Computed values

crystal & space group & system & functional & remark & result \\
\hline
ordered AgAlS0.5Se1.5 & C2 & - & MACE-MPA-0 (machine-learned potential) & - & bulk modulus B_0 52 GPa \\
Pd9Cu2Bi & P4/mmm & neutral Pd vacancy (site 2 of 4), 24-atom cell & HSE & - & electronic DOS in a window of about ±0.4 eV centered on the Fermi energy 0.471 states/eV per atom \\
Ru2Co3 & C2/m & (100) slab, 7.2 Å film & HSE & - & electronic DOS in a window of about ±0.2 eV centered on the Fermi energy 0.365 states/eV per atom; spin polarization ratio near the Fermi energy -22.73 %; maximum local spin moment 2.210 Bohr magnetons \\
Hg4Mg6S2TeSe7 & Pm & - & GGA-PBEsol & - & average volume per atom 27.1 Å³/atom \\
Zr3RhCu2Al3 & P-62m & gallium substituting for aluminum, 16.7% Ga & HSE & - & electronic DOS in a window of about ±0.4 eV centered on the Fermi energy 0.549 states/eV per atom \\
Sc2NiIn & P4/mmm & (110) slab, 6.7 Å film & HSE & - & vacuum work function 3.82 eV \\
MgAgCl3 & P21/m & - & HSE & - & calculated electronic band gap 4.33 eV \\
Ni2AgIn2 & - & film, in (11-20) orientation,, about 9 Å thick & GGA-PBEsol & - & lattice parameter a 5.241 angstrom; unit cell dimension b 7.413 angstrom; average nearest-neighbor distance 2.555 angstrom; thickness between the outermost atoms 6.853 angstrom \\
Sc6C2Bi3 & I4/mmm & (101) slab, 8.7 Å film & r²SCAN & - & vacuum work function 3.18 eV \\
Au5Cu6Zn & Immm & (001) surface, 11.8 Å film & PET-OMAD-S (machine-learned potential) & - & surface energy σ 1.35 J/m^2 \\
MgPt5As & P4/mmm & cadmium substituting for magnesium, 1 in 4 & AM05 & - & electronic DOS in a window of about ±0.4 eV centered on the Fermi energy 0.460 states/eV per atom \\
CaYAgAl & F-43m & neutral silver-site vacancy, 32-atom cell, from the pure elements & LDA & doubtful: it includes the strain energy of another functional's geometry & defect formation energy 1.35 eV \\
CuPt-ordered GaP0.5As0.5 & - & neutral gallium-on-phosphorus antisite, 28-atom cell, from the pure elements & PET-OMat-S (machine-learned potential) & - & defect formation energy 2.15 eV \\
Cu2CdSnTe4 & I-42m & Mn substituting for Cd, 1 in 4 & N12 & doubtful: it includes the strain energy of another functional's geometry & substitutional energy 1.20 eV \\
MnIr3Al2 & P-3m1 & - & SCAN+rVV10 & doubtful: it includes the strain energy of another functional's geometry & formation energy from the elements -0.94 eV per atom \\
LuPb2 & I4/mmm & (101) slab, 10.9 Å film & MS-B86bl & doubtful: it includes the strain energy of another functional's geometry & surface energy σ 0.66 J/m^2 \\
La2Pt6Zn & - & film, in (0001) orientation,, about 12 Å thick (on the ordered crystal's own axes), with Ni for the outermost Pt & GGA-PBEsol & - & calculated electronic band gap 0.00 eV \\
Ta2Co3Cu3 & Cm & (010) slab, 7.2 Å film & GGA-PBEsol & - & electronic DOS in a window of about ±0.2 eV centered on the Fermi energy 0.965 states/eV per atom; spin polarization ratio near the Fermi energy -11.81 %; maximum local spin moment 1.102 Bohr magnetons \\
HfNiP & Pnma & vanadium substituting for hafnium, 1 in 8 & HSE12 & - & electronic DOS in a window of about ±0.4 eV centered on the Fermi energy 0.292 states/eV per atom \\
TaWCr4 & F-43m & neutral Cr vacancy, 24-atom cell, from the pure elements & r2SCAN+rVV10 & - & defect formation energy 2.17 eV \\
La2YNi2B2N3 & I4/mmm & - & MACE-MPA-0 (machine-learned potential) & - & c44 73.62 GPa; ν_VRH 0.279; v_L (polycrystal) 5.632 km s⁻¹; isotropic aggregate V_S 3.119 km s⁻¹; Debye temperature derived from elastic moduli 433.2 K \\
ordered BaS0.2Se0.8 & Immm & (100) slab, 6.9 Å film & HISS & - & ionization energy 4.23 eV \\
Mg4PdAl & I422 & (100) slab, 16.8 Å film & r²SCAN & - & average nearest-neighbor distance 2.716 angstrom; height difference between the highest and lowest nuclei in the film 15.24 angstrom; shortest interatomic distance d_min 2.593 angstrom \\
RaSrBr4 & R-3m & neutral bromine-site vacancy (10-fold site), 24-atom cell & r²SCAN & - & cell spin magnetic moment 0.999 Bohr magnetons; maximum local spin moment 0.044 Bohr magnetons \\
Ag7Cu3 & P4/mmm & (110) surface, 8.1 Å film & r2SCAN+rVV10 & doubtful: it includes the strain energy of another functional's geometry & surface energy σ 1.42 J/m^2 \\
SrSc4Ni5 & P4/mmm & - & GGA-PBEsol & - & formation energy from the elements -0.36 eV per atom \\
In3Al3P5Sb & Pm & cadmium substituting for indium (next to 3 P and 1 Sb), 1 in 6 & GGA-PBEsol & - & calculated highest occupied to lowest unoccupied eigenvalue gap 0.000 eV \\
ordered Mg0.4Cd0.6S0.2Te0.8 & Cm & copper substituting for cadmium (site 1 of 3), 1 in 9 & DD-PBE0 & - & calculated widest band gap in the vicinity of the Fermi level 1.315 eV; maximum local spin moment 0.164 Bohr magnetons \\
V6AlFeN2 & Amm2 & - & HSE & - & formation energy from the elements -0.54 eV per atom \\
B8C4Se3S & C2 & - & MACE-MPA-0 (machine-learned potential) & - & formation energy from the elements 0.05 eV per atom \\
RhTeCl & - & neutral Cl-on-Te antisite in a sheet, 36-atom cell & GGA-PBEsol & doubtful & vacuum work function 4.42 eV \\
HfAgZn & P4/nmm & (001) slab, 10.7 Å film & LDA & - & vacuum work function 4.44 eV \\